DFT results

With r2SCAN+U+rVV10, we obtain for C6H12K2MnN8O16 [P-1] a magnetisation μ0M of 0.13 T.